formula; functional; result
Au(110)/single-layer HfS2 junction; r2SCAN+rVV10; "energy per unit area to separate the interface into unrelaxed slabs 0.727 J m-2; interlayer distance 2.42 angstrom; contact work function 5.04 eV; shift of the vacuum level caused by the 2D overlayer 0.0532 eV"
P63/mmc CuS(0001)/C2/m Zn2V2O7(021) interface; r2SCAN+rVV10; shortest interfacial contact distance 1.94 angstrom